DFT results

| crystal | space group | system | functional | remark | result |
|---|---|---|---|---|---|
| ordered ZnSe0.8Te0.2 | I-4m2, #119 | (100) in-plane biaxial strain of +2% | PBE+D3(BJ) | - | energy relative to the unstrained cell 6.677 meV/atom; mean in-plane stress, positive in tension 2.188 GPa |
| Ba2SrTi3O9 | Amm2, #38 | (001) in-plane biaxial strain of -1.6% | PET-OMAD-S (machine-learned potential) | - | energy relative to the unstrained cell 7.058 meV/atom; mean in-plane stress, positive in tension -5.877 GPa |
| zinc-blende HgSe | F-43m | +1.2% biaxial strain in the (001) plane | LDA | - | energy relative to the unstrained cell 0.846 meV/atom; mean in-plane stress, positive in tension 0.427 GPa |
| ordered SnS0.5Se1.5 | Pm, #6 | +2.4% uniaxial strain parallel to [001] | PET-OMAD-S+D3(BJ) (machine-learned potential) | - | energy relative to the unstrained cell 3.175 meV/atom; uniaxial stress, positive in tension 1.871 GPa |
| orthorhombic ZnSiN2 | Pna21, #33 | (010) in-plane biaxial strain of +0.8% | MACE-MPA-0 (machine-learned potential) | - | energy relative to the unstrained cell 1.552 meV/atom; mean in-plane stress, positive in tension 2.906 GPa |
| Bi2ZrWO8 | C2, #5 | (010) in-plane biaxial strain of -2.4% | MACE-MPA-0 (machine-learned potential) | - | energy relative to the unstrained cell 12.48 meV/atom; mean in-plane stress, positive in tension -6.061 GPa |
| Cr4ZrMo3N8 | Cm | -2.4% uniaxial strain along [010] | PET-OMat-S (machine-learned potential) | - | energy relative to the unstrained cell 6.132 meV/atom; uniaxial stress, positive in tension -8.815 GPa |
| LaY4N5 | R-3m | +1% biaxial strain in the (0001) plane | r2SCAN | - | energy relative to the unstrained cell 3.264 meV/atom; mean in-plane stress, positive in tension 3.346 GPa |
| rhombohedral double perovskite Ba2BiTaO6 | - | (0001) in-plane biaxial strain of +1% | revTPSS | - | energy relative to the unstrained cell 2.097 meV/atom; mean in-plane stress, positive in tension 2.265 GPa |
| GaP | - | shear strain of +3% between the [110] and [001] directions | PET-MAD-S 1.6 (machine-learned potential) | - | energy relative to the unstrained cell 3.613 meV/atom; shear stress 1.919 GPa |
| ordered K0.5Rb0.5Au | Fm-3m, #225 | -2.4% biaxial strain in (001), no Poisson relaxation | PBEsol+D3 | - | energy relative to the unstrained cell 5.875 meV/atom; mean in-plane stress, positive in tension -1.652 GPa |
| ordered InAs0.5P0.5 | P-4m2, #115 | +2.4% biaxial strain in (001), no Poisson relaxation | r2SCAN | - | energy relative to the unstrained cell 12.82 meV/atom; mean in-plane stress, positive in tension 2.997 GPa |
| Zn2SSe | P3m1 | +1.2% biaxial strain in the (0001) plane | LDA | - | energy relative to the unstrained cell 2.793 meV/atom; mean in-plane stress, positive in tension 1.806 GPa |
| Ag2PdP2O7 | C2/c, #15 | (010) in-plane biaxial strain of -1% | PBE | - | energy relative to the unstrained cell 0.804 meV/atom; mean in-plane stress, positive in tension -0.857 GPa |
| ordered Ga0.6Al0.4P | Cm, #8 | -2% uniaxial strain parallel to [100] | LDA | - | energy relative to the unstrained cell 3.968 meV/atom; uniaxial stress, positive in tension -3.127 GPa |
| wurtzite Si0.5Ge0.5 | P63mc, #186 | +2% uniaxial strain parallel to [1-100] | LDA | - | energy relative to the unstrained cell 4.147 meV/atom; uniaxial stress, positive in tension 3.215 GPa |
| MnCoTe2S2 | Pm, #6 | (001) in-plane biaxial strain of +1.2% | PET-OMat-S (machine-learned potential) | - | energy relative to the unstrained cell 3.624 meV/atom; mean in-plane stress, positive in tension 2.614 GPa |
| HfSSe | P3m1 | -3.6% biaxial strain in the (0001) plane | optB88-vdW | - | energy relative to the unstrained cell 31.86 meV/atom; mean in-plane stress, positive in tension -6.231 GPa |
| rock-salt KCl | Fm-3m | -3.6% biaxial strain in the (001) plane | MACE-MPA-0 (machine-learned potential) | - | energy relative to the unstrained cell 11.20 meV/atom; mean in-plane stress, positive in tension -1.687 GPa |
| W2S3Se | P3m1 | -1.2% biaxial strain in the (0001) plane | PBE+D3(BJ) | - | energy relative to the unstrained cell 4.799 meV/atom; mean in-plane stress, positive in tension -3.548 GPa |
| SnPt2S6 | P-31m, #162 | (0001) in-plane biaxial strain of +1% | SevenNet-l3i5+D3(BJ) (machine-learned potential) | - | energy relative to the unstrained cell 1.718 meV/atom; mean in-plane stress, positive in tension 1.385 GPa |
| HfSeTe | P2/m, #10 | uniaxial ε_[100] = +2.4%, ε_⊥ = 0 | vdW-DF-cx | - | energy relative to the unstrained cell 2.184 meV/atom; uniaxial stress, positive in tension 0.896 GPa |
| ordered Sn0.2Ge0.8Te | Cm, #8 | +2.4% biaxial strain in (001), no Poisson relaxation | r2SCAN | doubtful | energy relative to the unstrained cell 9.801 meV/atom |
| Ba2ZrTiO6 | P4/mmm, #123 | (001) in-plane biaxial strain of +3% | rigid-ion Morse (force field) | - | energy relative to the unstrained cell 23.12 meV/atom; mean in-plane stress, positive in tension 8.359 GPa |
| ordered Zr0.5Ti0.5Se2 | - | isolated sheet, biaxial strain ε_∥ = -0.8% | PBE | - | energy relative to the unstrained cell 1.138 meV/atom; mean in-plane stress, positive in tension -0.623 N/m |
| alpha-La2S3 | - | (001) in-plane biaxial strain of +1% | LDA | - | energy relative to the unstrained cell 1.814 meV/atom; mean in-plane stress, positive in tension 1.429 GPa |
| MoVC2 | Pmma, #51 | (010) in-plane biaxial strain of +1% | PET-MAD-S 1.6 (machine-learned potential) | - | energy relative to the unstrained cell 4.055 meV/atom; mean in-plane stress, positive in tension 6.447 GPa |
| MgZnSc4Se8 | F-43m | -3% biaxial strain in the (001) plane | MACE-MPA-0 (machine-learned potential) | - | energy relative to the unstrained cell 9.579 meV/atom; mean in-plane stress, positive in tension -2.084 GPa |
| ZnWO4 | P2/c, #13 | shear strain of +3% between the [100] and [010] directions | PET-OMAD-S+D3(BJ) (machine-learned potential) | - | energy relative to the unstrained cell 1.019 meV/atom; shear stress 1.036 GPa |
| LuFe6Ge3Si3 | P-6m2 | +2.4% uniaxial strain along [0001] | SevenNet-l3i5 (machine-learned potential) | - | energy relative to the unstrained cell 7.741 meV/atom; uniaxial stress, positive in tension 7.698 GPa |
| Ta3NbC4 | I4/mmm | -1.5% uniaxial strain along [100] | PET-MAD-S 1.6 (machine-learned potential) | - | energy relative to the unstrained cell 5.024 meV/atom; uniaxial stress, positive in tension -9.742 GPa |
| HfSnC2 | Cm, #8 | shear strain of +4.5% between the [010] and [001] directions | PET-OMAD-S+D3(BJ) (machine-learned potential) | - | energy relative to the unstrained cell 6.955 meV/atom; shear stress 3.238 GPa |